1. V_Si defect near SiO2-covered Si(001) (model 3), 7.6 Å deep on the Si side of interface 1, 4 Si bonds at the site: hybrid DFT (HSE06) (remark: one site in one model) total spin moment in charge state 0 0.00 Bohr magnetons, shortest Si-Si distance across the vacancy in charge state 0 2.85 angstrom
2. carbon vacancy close to the interface between a SiO2 overlayer and 4H-SiC(11-20), site coordinated to 4 Si in the 4H-SiC layer, at a distance of 0.7 Å from interface 1: hybrid DFT (HSE06) (remark: one site in one model) total spin moment in charge state +2 0.00 Bohr magnetons, shortest Si-Si distance across the vacancy in charge state +2 2.32 angstrom